DFT results

| Crystal | Space group | System | Functional | Remark | Result |
|---|---|---|---|---|---|
| C2SbZnZr4 | P-6m2, No. 187 | - | GGA-PBEsol | without LO-TO splitting | highest zone-center phonon 561 cm⁻¹ |
| NbO5V | P4/nmm, No. 129 | at 9 GPa | HSE | - | volume 12.4 Å³ per atom |
| As6GaIn5 | C222, No. 21 | - | PBE0 | - | calculated band gap 1.00 eV |
| ordered SnS1.5Te0.5 | P-3m1, No. 164 | - | DFT-LDA | doubtful: it includes the strain energy of another functional's geometry | formation energy -0.41 eV per atom |